SevenNet-l3i5 (machine-learned potential) gives Li₃UO₄ (space group P2/c, No. 13) a Voigt–Reuss–Hill shear modulus of 28.38 GPa, a Young's modulus E in the Hill approximation of 74.95 GPa, a highest zone-center phonon frequency of the computed cell of 670.1 cm⁻¹, an energy difference ΔE with respect to the I4/mmm ordered configuration of 49.21 meV atom⁻¹, a Poisson's ratio (Voigt–Reuss–Hill average) of 0.320 and a speed of sound (longitudinal, polycrystalline) of 4.230 km s⁻¹.